First-principles data

Calculations on the recoil ejection of SiCl from the surface of Cl/Si(100) at a coverage of 6.8 nm⁻² (substrate initially bare with p(2×2) buckled dimers) (1.18 nm² cell, 0 K, initial velocity along the outward normal given to the whole SiCl unit, which is anchored by 3 Si-Si bonds and whose Si sits 1.94 Å below the top atom) with HSE06 on r²SCAN geometries (remark: the same calculation in r2SCAN missed its lab check on differences between elements' cohesive energies) yield a frozen-atom removal energy (to take neutral SiCl far away with every atom frozen) of 6.27 eV.
With RPBE on r²SCAN geometries, we obtain for the recoil ejection of N from the surface of (100) face of NbN with no adsorbed species (momentum imparted along the outward normal to the topmost atom, N, held to the surface by 5 N-Nb bonds, 0.78 nm² surface cell at 0 K) (remark: not checked against measurements) a frozen-atom removal energy (to take neutral N far away with every atom frozen) of 6.89 eV.
With r2SCAN, we obtain for the recoil ejection of CuF from the surface of clean Cu(111) surface after addition of 1.5 F/nm² (kick along the outward normal to the group CuF as a whole with ligands that it shared with its neighbours, which has 9 Cu-Cu and 2 F-Cu bonds to the surface and whose Cu lies 1.40 Å below the highest atom, 0.66 nm² cell at 0 K) (remark: this method missed its lab check on differences between elements' cohesive energies) a frozen-atom removal energy (to take neutral CuF far away with every atom frozen) of 5.22 eV.
With PBEsol on r²SCAN geometries, we obtain for the recoil ejection of Hf from the surface of rearranged form of bare monoclinic HfO2(001) (1.06 nm² slab at 0 K, Hf launched along the outward normal from 0.92 Å below the top atom, 5 bonds to substrate O) (remark: not checked against measurements) a frozen-atom removal energy (to take neutral Hf far away with every atom frozen) of 23.49 eV.
With PBEsol on r²SCAN geometries, we obtain for the recoil ejection of Mo from the surface of clean (110)-oriented molybdenum surface (kick along the outward normal to the Mo atom, which has 10 Mo-Mo bonds to the surface and is outermost, 0.84 nm² cell at 0 K) (remark: the same calculation in r2SCAN missed its lab check on differences between elements' cohesive energies) a frozen-atom removal energy (to take neutral Mo far away with every atom frozen) of 8.95 eV.
With HSE06 on r²SCAN geometries, we obtain for the recoil ejection of O from the surface of bare rutile GeO2(110) (kick along the outward normal to the O atom, which has 2 O-Ge bonds to the surface and is outermost, 1.07 nm² cell at 0 K) (remark: not checked against measurements) a frozen-atom removal energy (to take neutral O far away with every atom frozen) of 6.32 eV.
With r²SCAN+rVV10 on r²SCAN geometries, we obtain for the recoil ejection of Al from the surface of bare Al(111) (kick 25° from the outward normal at a random open azimuth to the Al atom, which has 9 Al-Al bonds to the surface and is outermost, 0.83 nm² cell at 0 K) (remark: the same calculation in r2SCAN missed its lab check on differences between elements' cohesive energies) a frozen-atom removal energy (to take neutral Al far away with every atom frozen) of 4.36 eV.
With RPBE on r²SCAN geometries, we obtain for the recoil ejection of Ti from the surface of bare TiN(100) (kick along the outward normal to the Ti atom, which has 5 Ti-N bonds to the surface and lies 0.16 Å below the highest atom, 0.71 nm² cell at 0 K) (remark: not checked against measurements; the free atom's calculated spin isn't the real one's) a frozen-atom removal energy (to take neutral Ti far away with every atom frozen) of 8.89 eV.